{"compound": "methylated amorphous SiO2 (a model of SiOCH), with 2.8 Si-CH3 and 1.4 OH per nm²", "system": "reaction O-H* + AlHMe2 → O-AlHMe* + CH4 (AlHMe2 = hydridodimethylaluminium), 1.45 nm² cell, gas at 10 Pa", "method": "transition-state theory on HSE06-D3(BJ)//r2SCAN+rVV10", "remark": "r2SCAN+rVV10 missed its lab check on sticking probabilities; one patch of a glass that a learned potential made; the slab may have a lower form; with estimated vibrations", "log10 of the net rate per site in s⁻¹, ignoring competing reactions (150 °C)": 4.5, "log10 of the net rate per site in s⁻¹, ignoring competing reactions (250 °C)": 4.4, "log10 of the net rate per site in s⁻¹, ignoring competing reactions (350 °C)": 4.0, "log10 of the net rate per site in s⁻¹, ignoring competing reactions (450 °C)": 3.5}
{"compound": "amorphous MoO3 with 4.1 × 10¹⁴ OH/cm² (model of Mo native oxide)", "system": "reaction Hf(NO3)4 → Hf(NO3)3* + NO3*, at a gas pressure of 10 Pa, in a 1.46 nm² simulation cell", "method": "transition-state theory on HSE06-D3(BJ)//r2SCAN+rVV10", "remark": "r2SCAN+rVV10 missed its lab check on sticking probabilities; a higher saddle may lie on the way; an unconfirmed saddle; an upper limit; one patch of a glass that a learned potential made; other bonds change too; the product can fall back, so it assumes a further step that takes 1 s; with estimated vibrations", "log10 of the net rate per site in s⁻¹, ignoring competing reactions (150 °C)": -20.5, "log10 of the net rate per site in s⁻¹, ignoring competing reactions (250 °C)": -19.4, "log10 of the net rate per site in s⁻¹, ignoring competing reactions (350 °C)": -18.7, "log10 of the net rate per site in s⁻¹, ignoring competing reactions (450 °C)": -18.1}
{"compound": "clean (110) facet of W", "system": "reaction SiH(NMe2)3 → SiH(NMe2)2* + NMe2* (SiH(NMe2)3 = tris(dimethylamino)silane), at a gas pressure of 10 Pa, in a 1.13 nm² simulation cell", "method": "transition-state theory on rev-vdW-DF2//r2SCAN+rVV10", "remark": "this method missed its lab check on sticking probabilities; with estimated vibrations", "log10 of the net rate per site in s⁻¹, ignoring competing reactions (150 °C)": 4.3, "log10 of the net rate per site in s⁻¹, ignoring competing reactions (250 °C)": 4.3, "log10 of the net rate per site in s⁻¹, ignoring competing reactions (350 °C)": 4.2, "log10 of the net rate per site in s⁻¹, ignoring competing reactions (450 °C)": 3.5}
{"compound": "hydroxylated monoclinic ZrO2(-111), with 4.5 bridging OH per nm²", "system": "reaction hexyne → C6H10* (in which its C bonds to the surface's O; hexyne = 3-hexyne), 1.33 nm² cell, gas at 10 Pa", "method": "transition-state theory on ωB97M-V//r2SCAN+rVV10", "remark": "r2SCAN+rVV10 missed its lab check on sticking probabilities; the product can fall back, so it assumes a further step that takes 1 s; with estimated vibrations", "log10 of the net rate per site in s⁻¹, ignoring competing reactions (150 °C)": -11.2, "log10 of the net rate per site in s⁻¹, ignoring competing reactions (250 °C)": -11.9, "log10 of the net rate per site in s⁻¹, ignoring competing reactions (350 °C)": -12.4, "log10 of the net rate per site in s⁻¹, ignoring competing reactions (450 °C)": -12.8}
{"compound": "a-InGaZnO4 (6.9 OH/nm²)", "system": "reaction HfCl4 → HfCl3* + Cl*, at a gas pressure of 10 Pa, in a 1.16 nm² simulation cell", "method": "transition-state theory on ωB97M-V//r2SCAN+rVV10", "remark": "r2SCAN+rVV10 missed its lab check on sticking probabilities; a lower path may exist; an unconfirmed saddle; includes a rearrangement of the surface; one patch of a glass that a learned potential made; other bonds change too; the adsorbed molecule has a nearly broken bond; the product can fall back, so it assumes a further step that takes 1 s; the slab has a lower form; with estimated vibrations", "log10 of the net rate per site in s⁻¹, ignoring competing reactions (150 °C)": -4.5, "log10 of the net rate per site in s⁻¹, ignoring competing reactions (250 °C)": -1.2, "log10 of the net rate per site in s⁻¹, ignoring competing reactions (350 °C)": 0.4, "log10 of the net rate per site in s⁻¹, ignoring competing reactions (450 °C)": 0.5}
{"compound": "a-Al2O3 (7.2 OH/nm²)", "system": "reaction O-H* + Mo(MeCp)(CO)2(NO) → O-Mo(CO)2(NO)* + MeCpH (Mo(MeCp)(CO)2(NO) = dicarbonyl(methylcyclopentadienyl)(nitrosyl)molybdenum) at a full inhibitor layer of aniline (bound by aniline + OH* → C6H6N* + H2O; 4.5 per nm²), less one molecule per cell,, at a gas pressure of 10 Pa, in a 1.11 nm² simulation cell", "method": "transition-state theory on rev-vdW-DF2//r2SCAN+rVV10", "remark": "not checked against measurements; from a constrained structure, not a true saddle; one patch of a glass that a learned potential made; the final products' energy is unknown; the slab has a lower form; with estimated vibrations", "log10 of the net rate per site in s⁻¹, ignoring competing reactions (150 °C)": -55.2, "log10 of the net rate per site in s⁻¹, ignoring competing reactions (250 °C)": -45.1, "log10 of the net rate per site in s⁻¹, ignoring competing reactions (350 °C)": -38.2}
{"compound": "bare Ru(0001)", "system": "reaction [C5H5N]* + Ru(dmbd)(CO)3 → [C5H5N]Ru(dmbd)(CO)2* + CO (Ru(dmbd)(CO)3 = tricarbonyl(2,3-dimethylbutadiene)ruthenium) at a full inhibitor layer of pyridine (bound by pyridine → pyridine*; 2.5 per nm²), 1.57 nm² cell, gas at 10 Pa", "method": "transition-state theory on rev-vdW-DF2//r2SCAN+rVV10", "remark": "not checked against measurements; from a constrained structure, not a true saddle; with estimated vibrations", "log10 of the net rate per site in s⁻¹, ignoring competing reactions (150 °C)": -16.1, "log10 of the net rate per site in s⁻¹, ignoring competing reactions (250 °C)": -13.6, "log10 of the net rate per site in s⁻¹, ignoring competing reactions (350 °C)": -11.8}
{"compound": "bare Cu(111)", "system": "reaction Hf(NO3)4 → HfN4O12* (with its ring open) at a full inhibitor layer of aniline (bound by aniline → C6H6N* + ½ H2; 5.4 per nm²), 1.48 nm² cell, gas at 10 Pa", "method": "transition-state theory on rev-vdW-DF2//r2SCAN+rVV10", "remark": "not checked against measurements; a surface atom is drawn up, over an unknown barrier; an unconfirmed saddle; its electronic state is in doubt; the product can fall back, so it assumes a further step that takes 1 s; with estimated vibrations", "log10 of the net rate per site in s⁻¹, ignoring competing reactions (150 °C)": -15.5, "log10 of the net rate per site in s⁻¹, ignoring competing reactions (250 °C)": -15.2, "log10 of the net rate per site in s⁻¹, ignoring competing reactions (350 °C)": -15.0}
{"compound": "clean (111) facet of Pt", "system": "reaction Hf(NMe2)4 → Hf(NMe2)3* + NMe2* (Hf(NMe2)4 = tetrakis(dimethylamido)hafnium), at a gas pressure of 10 Pa, in a 1.07 nm² simulation cell", "method": "transition-state theory on r2SCAN+rVV10", "remark": "this method missed its lab check on sticking probabilities; a higher saddle may lie on the way; crowded by its periodic images; its electronic state is in doubt; the product can fall back, so it assumes a further step that takes 1 s; with estimated vibrations", "log10 of the net rate per site in s⁻¹, ignoring competing reactions (150 °C)": -3.6, "log10 of the net rate per site in s⁻¹, ignoring competing reactions (250 °C)": -2.7, "log10 of the net rate per site in s⁻¹, ignoring competing reactions (350 °C)": -2.0, "log10 of the net rate per site in s⁻¹, ignoring competing reactions (450 °C)": -1.5}
{"compound": "bare Mo(110)", "system": "reaction MoO2Cl2 → MoO2Cl* + Cl* at a full inhibitor layer of diethyl sulfide (bound by Et2S → C2H5S* + C2H5*; 2.6 per nm²), 1.54 nm² cell, gas at 10 Pa", "method": "transition-state theory on r2SCAN+rVV10", "remark": "not checked against measurements; the inhibitors move aside, over an unknown barrier; the product can fall back, so it assumes a further step that takes 1 s; with estimated vibrations", "log10 of the net rate per site in s⁻¹, ignoring competing reactions (250 °C)": -5.3, "log10 of the net rate per site in s⁻¹, ignoring competing reactions (400 °C)": -4.1, "log10 of the net rate per site in s⁻¹, ignoring competing reactions (550 °C)": -3.4}
{"compound": "OH-covered Cu2O(100) (5.6 bridging OH per nm²), a model for native Cu oxide", "system": "reaction C6H11O* + H2O → C6H12O + OH* at a full inhibitor layer of 3-hexyne (bound by hexyne + H* → C6H11*; 2.8 per nm²), at a gas pressure of 10 Pa, in a 1.43 nm² simulation cell", "method": "transition-state theory on HSE06-D3(BJ)//r2SCAN+rVV10", "remark": "r2SCAN+rVV10 missed its lab check on layers' densities and losses; the adsorbed and transition states count from slightly different forms of the surface; the reference surface relaxed to a lower form", "log10 of the net rate per site in s⁻¹, ignoring competing reactions (150 °C)": -5.1, "log10 of the net rate per site in s⁻¹, ignoring competing reactions (250 °C)": -4.0, "log10 of the net rate per site in s⁻¹, ignoring competing reactions (350 °C)": -3.3, "log10 of the net rate per site in s⁻¹, ignoring competing reactions (450 °C)": -2.7}
{"compound": "amorphous Si3N4 surface with 4.3 NH2 nm⁻² and 4.3 NH nm⁻²", "system": "reaction Mo(CO)6 → Mo(CO)5* + CO at a full inhibitor layer of hexafluoroacetylacetone (enol) (bound by Hhfac + NH2* → C5HO2F6* + NH3; 1.7 per nm²), at a gas pressure of 10 Pa, in a 1.16 nm² simulation cell", "method": "transition-state theory on r2SCAN+rVV10", "remark": "not checked against measurements; its edge-sharing tetrahedra may be unusually reactive; one patch of a glass that a learned potential made; the slab has a lower form; with estimated vibrations", "log10 of the net rate per site in s⁻¹, ignoring competing reactions (150 °C)": -19.2, "log10 of the net rate per site in s⁻¹, ignoring competing reactions (250 °C)": -15.6, "log10 of the net rate per site in s⁻¹, ignoring competing reactions (350 °C)": -13.1}
{"compound": "a-HfO2 (6.7 OH/nm²)", "system": "reaction O-H* + HfCp(OMe)3 → O-Hf(OMe)3* + CpH (HfCp(OMe)3 = (cyclopentadienyl)trimethoxohafnium), at a gas pressure of 10 Pa, in a 1.19 nm² simulation cell", "method": "transition-state theory on rev-vdW-DF2//r2SCAN+rVV10", "remark": "this method missed its lab check on sticking probabilities; one patch of a glass that a learned potential made; with estimated vibrations", "log10 of the net rate per site in s⁻¹, ignoring competing reactions (150 °C)": 2.8, "log10 of the net rate per site in s⁻¹, ignoring competing reactions (250 °C)": 4.0, "log10 of the net rate per site in s⁻¹, ignoring competing reactions (350 °C)": 3.0, "log10 of the net rate per site in s⁻¹, ignoring competing reactions (450 °C)": 1.6}
{"compound": "amorphous-like RuO2 layer on Ru(0001) with 3.8 surface OH per nm² (modelling Ru's native oxide)", "system": "reaction O-H* + Hf(NMe2)4 → O-Hf(NMe2)3* + HNMe2 (Hf(NMe2)4 = tetrakis(dimethylamido)hafnium) at a full inhibitor layer of aniline (bound by aniline + OH* → C6H6N* + H2O; 3.8 per nm²), less one molecule per cell,, at a gas pressure of 10 Pa, in a 1.57 nm² simulation cell", "method": "transition-state theory on rev-vdW-DF2//r2SCAN+rVV10", "remark": "not checked against measurements; from a constrained structure, not a true saddle; its electronic state is in doubt; one patch of a glass that a learned potential made; the top may be a constrained point on the way into the layer; with estimated vibrations", "log10 of the net rate per site in s⁻¹, ignoring competing reactions (150 °C)": -4.7, "log10 of the net rate per site in s⁻¹, ignoring competing reactions (250 °C)": -4.8, "log10 of the net rate per site in s⁻¹, ignoring competing reactions (350 °C)": -4.9}
{"compound": "a-Ta2O5 (4.7 OH/nm²)", "system": "reaction O-[C3H9Si]* + MoO2Cl2 → O-MoOCl2(O[C3H9Si])* at a full inhibitor layer of (dimethylamino)trimethylsilane (bound by SiMe3(NMe2) + H* → SiC3H9* + C2H7N; 3.9 per nm²), less one molecule per cell,, at a gas pressure of 10 Pa, in a 1.27 nm² simulation cell", "method": "transition-state theory on HSE06-D3(BJ)//r2SCAN+rVV10", "remark": "not checked against measurements; one patch of a glass that a learned potential made; the product can fall back, so it assumes a further step that takes 1 s; the slab has a lower form; with estimated vibrations", "log10 of the net rate per site in s⁻¹, ignoring competing reactions (250 °C)": -12.3, "log10 of the net rate per site in s⁻¹, ignoring competing reactions (400 °C)": -10.1, "log10 of the net rate per site in s⁻¹, ignoring competing reactions (550 °C)": -10.5}
{"compound": "clean TiN(100)", "system": "reaction Ru(chd)(CO)3 → Ru(chd)(CO)2* + CO* (Ru(chd)(CO)3 = tricarbonyl(1,3-cyclohexadiene)ruthenium) at a full inhibitor layer of butanethiol (bound by BuSH → C4H9S* + ½ H2; 5.6 per nm²), less one molecule per cell,, at a gas pressure of 10 Pa, in a 1.78 nm² simulation cell", "method": "transition-state theory on rev-vdW-DF2//r2SCAN+rVV10", "remark": "not checked against measurements; an upper limit; from a constrained structure, not a true saddle; the final products' energy is unknown; the inhibitors move aside, over an unknown barrier; the reference layer relaxed to a lower form; the true top may be higher; with estimated vibrations", "log10 of the net rate per site in s⁻¹, ignoring competing reactions (150 °C)": -30.2, "log10 of the net rate per site in s⁻¹, ignoring competing reactions (250 °C)": -24.9, "log10 of the net rate per site in s⁻¹, ignoring competing reactions (350 °C)": -21.4}
{"compound": "native oxide of tungsten, modeled as amorphous WO3 with 4.1 OH per nm²", "system": "reaction O-[C5H13O2Si]* + Hf(NMe2)4 → O-Hf(NMe2)3* + [C5H13O2Si]NMe2 (Hf(NMe2)4 = tetrakis(dimethylamido)hafnium) at a full inhibitor layer of trimethoxy(propyl)silane (bound by Si(nPr)(OMe)3 + H* → SiC5H13O2* + CH4O; 2.0 per nm²), less one molecule per cell,, at a gas pressure of 10 Pa, in a 1.46 nm² simulation cell", "method": "transition-state theory on HSE06-D3(BJ)//r2SCAN+rVV10", "remark": "not checked against measurements; from a constrained structure, not a true saddle; one patch of a glass that a learned potential made; the separated products may be too high; with estimated vibrations", "log10 of the net rate per site in s⁻¹, ignoring competing reactions (150 °C)": -14.5, "log10 of the net rate per site in s⁻¹, ignoring competing reactions (250 °C)": -12.8, "log10 of the net rate per site in s⁻¹, ignoring competing reactions (350 °C)": -11.6}
{"compound": "wz-CoO(0001) with 5.7 bridging OH nm⁻², as a model of the native oxide on cobalt", "system": "reaction Ru(dmbd)(CO)3 → C9H9O3Ru* + H* (by C-H scission; Ru(dmbd)(CO)3 = tricarbonyl(2,3-dimethylbutadiene)ruthenium), at a gas pressure of 10 Pa, in a 1.40 nm² simulation cell", "method": "transition-state theory on HSE06-D3(BJ)//r2SCAN+rVV10", "remark": "r2SCAN+rVV10 missed its lab check on sticking probabilities; a by-product's leaving isn't counted; a lower path may exist; the product can fall back, so it assumes a further step that takes 1 s; with estimated vibrations", "log10 of the net rate per site in s⁻¹, ignoring competing reactions (150 °C)": -14.2, "log10 of the net rate per site in s⁻¹, ignoring competing reactions (250 °C)": -14.4, "log10 of the net rate per site in s⁻¹, ignoring competing reactions (350 °C)": -14.5, "log10 of the net rate per site in s⁻¹, ignoring competing reactions (450 °C)": -14.6}